Calculated properties

| Compound | Symmetry | System | Theory | Remark | Result | experiment |
|---|---|---|---|---|---|---|
| CaGa2Si2 | P4mm | - | DFT-PBEsol | - | volume per atom 23 Å3/atom | - |
| Nb2TaN3 | P-6m2 | -2% axial strain in the [11-20] direction | MACE-MPA-0 (machine-learned potential) | - | strain energy E_s 7.222 meV per atom; axial stress under uniaxial loading (tensile positive) -10.63 GPa | - |
| wurtzite aluminum nitride | - | biaxially strained by +0.5% in the (10-10) plane | DFT-PBE | - | hole effective mass (harmonic mean over directions) 0.652 m_e; strain energy E_s 0.612 meV per atom; ⟨σ_∥⟩ (tension positive) 1.956 GPa | - |
| TaScC2 | R-3m | - | PET-OMAD-S (machine-learned potential) | - | volume per atom 11 Å3/atom | - |
| ZnZr4GeC2 | P-6m2 | - | DFT-PBE | - | near-Fermi-level density of states (DOS, window half-width ≈ 0.2 eV) 0.565 states/eV per atom | - |
| InMgLi2 | Fm-3m | - | PBEsol+D3(BJ) | - | near-Fermi-level density of states (DOS, window half-width ≈ 0.2 eV) 0.280 states/eV per atom; ⟨v_F⟩ 10.13 10⁵ m/s | - |
| ordered Si0.5Ge2.5N4 | Pm | - | DFT-r2SCAN | doubtful | hole effective mass (harmonic mean over directions) 6.478 m_e | - |
| α-cristobalite SiO2 | P41212 | - | DFT-PBE | - | structural energy difference relative to the C2221 form -0.44 meV per atom | - |
| ordered Zr0.25Ti0.75O2 | P2/m | - | PET-OMAD-S (machine-learned potential) | - | volume per atom 11 Å3/atom | - |
| ordered In0.75Ga0.25Se | I-42m | - | DFT (LDA) | - | volume per atom 25 Å3/atom | - |
| CaFe2P2 | I4/mmm | - | DFT-r2SCAN | - | formation enthalpy -0.7 eV atom⁻¹ | - |
| ZrMg2O4 | Fd-3m | - | DFT-PBE | - | static relative permittivity 10 | - |
| ordered Ta0.4Nb0.6N | R-3m | - | PET-OMAD-S (machine-learned potential) | - | volume per atom 10 Å3/atom | - |
| zinc blende boron nitride | - | - | DFT-PBEsol | - | direction-averaged optical dielectric constant 4.632 | electronic permittivity 4.5 (cubic, 300 K) |
| MoSTe | - | sheet, +1.5% biaxial strain in its plane | DFT (LDA) | without LO-TO splitting | highest optical phonon frequency at Γ 412 cm-1 | - |
| NiPt3GeSi3 | Pm | (001) biaxial strain, ε_∥ = +1.6%, ε_⊥ = 0 | DFT-r2SCAN | - | near-Fermi-level density of states (DOS, window half-width ≈ 0.2 eV) 0.277 states/eV per atom | - |
| In7P6As | Imm2 | - | DFT-PBE | - | volume per atom 27 Å3/atom | - |
| MoSnS4 | P-4m2 | - | MACE-MPA-0 (machine-learned potential) | doubtful | softest optical mode frequency at q = 0 (negative if unstable) 70.97 cm-1 | - |
| CdGeO3 | R-3c | +1% biaxial strain in the (0001) plane | DFT-PBEsol | - | hole effective mass (harmonic mean over directions) 1.984 m_e; strain energy E_s 2.584 meV per atom; ⟨σ_∥⟩ (tension positive) 4.264 GPa | - |
| TiCu2Al | P4/mmm | - | DFT-PBEsol | - | near-Fermi-level density of states (DOS, window half-width ≈ 0.2 eV) 0.880 states/eV per atom; ⟨v_F⟩ 3.324 10⁵ m/s | - |
| Hf2GeO6 | P-3m1 | - | MACE-MPA-0 (machine-learned potential) | - | shear modulus (VRH average) 94.89 GPa; VRH Young's modulus 250.5 GPa; c11 362.9 GPa; c12 158.5 GPa; c13 192.7 GPa; c33 281.5 GPa | - |
| Cr3Si4As2 | C222 | - | PET-OMat-S (machine-learned potential) | - | formation enthalpy 0.0 eV atom⁻¹ | - |
| Al3InP2As2 | Pmm2 | biaxially strained by -1.5% in the (010) plane | MACE-MPA-0 (machine-learned potential) | - | strain energy E_s 5.023 meV per atom; ⟨σ_∥⟩ (tension positive) -2.314 GPa | - |
| Nb4TaTiN6 | P3m1 | [0001]–[1-100] shear strain: +2.25% | DFT-PBE | - | near-Fermi-level density of states (DOS, window half-width ≈ 0.4 eV) 0.288 states/eV per atom; strain energy E_s 3.092 meV per atom; tangential stress 4.090 GPa | - |
| PdPtTe4 | P21/c | -2.4% axial strain in the [001] direction | DFT-r2SCAN | - | strain energy E_s 3.659 meV per atom; axial stress under uniaxial loading (tensile positive) -2.131 GPa | - |
| VPt3 | Pm-3m | -1.5% biaxial strain in the (111) plane, other dimensions held | WC | doubtful | ⟨v_F⟩ 2.643 10⁵ m/s | - |
| NiFe | P4/mmm | - | PET-OMat-S (machine-learned potential) | - | volume per atom 11 Å3/atom | - |
| TiSi3O8 | C2/m | - | DFT-HSE06 | - | computed lowest direct bandgap 3.493 eV | - |
| Sn2Ge2STe3 | Cm | biaxially strained by +2% in the (010) plane | DFT (LDA) | - | computed electronic band gap 0.4 eV | - |
| Zr2CP | P4/mmm | - | DFT (LDA) | - | bulk modulus B_0 188 GPa | - |
| KScNb2O6 | Amm2 | - | MACE-MPA-0 (machine-learned potential) | - | bulk modulus B_0 137 GPa | - |
| arsenopyrite-type RuSbS | - | +0.75% axial strain in the [010] direction | DFT-PBEsol | - | computed electronic band gap 0.9 eV | - |